Computed values

Within RPBE, Ti diffusion along the coincidence-site-lattice interface between Ru(0001) and N-terminated TiN(111) (16:13 supercell match, relative rotation 13.9°, with the strain (0.3% and 0.3%) applied to TiN) (remark: the same calculation in r2SCAN missed its lab check; an idealized interface) is found to have a migration energy of the Ti–vacancy pair on Ru sites along [2-1-10] of 2.48 eV and a migration energy of the Ti–vacancy pair on Ru sites along [01-10] of 2.48 eV.